DFT results

We ran PBEsol on the point defect Pd_Ni (next to 1 Ge, 6 Ni and 6 Si) in ordered NiGe₀.₂₅Si₀.₇₅ [R3, rhombohedral] (25% Pd-doped) and found that its cell length a is 6.457 Å, its c is 8.165 Å, its doped-site bond distance d_avg, averaged over the 13 nearest neighbours is 2.665 Å and its per-atom volume change ΔV/V0 is 6.453 %.

Experimentally, In (phase not stated) has a mean surface energy of 0.674 J/m² (high temperature, printed temperature unit doubtful). We ran r²SCAN+D3(BJ) on In (101̄1) [R3̄m, rhombohedral] (8.6 Å thick film) (remark: doubtful: it includes the strain energy of another functional's geometry) and found that its surface energy γ is 0.46 J m-2.

When ordered Ge₀.₂₅Si₀.₇₅O₂ (0 1 0) [Cmmm, orthorhombic] (9.1 Å thick film) is calculated with PBE, the average nearest-neighbor distance ⟨dNN⟩ is 1.767 Å, the slab thickness between the outermost nuclei is 8.434 Å and the shortest interatomic distance is 1.692 Å.

We ran PBE on Fe₂O₃ (0001) [R3̄c, rhombohedral] (4.4 Å thick film) (remark: doubtful) and found that its net magnetic moment μ is 0.22 μ_B/atom.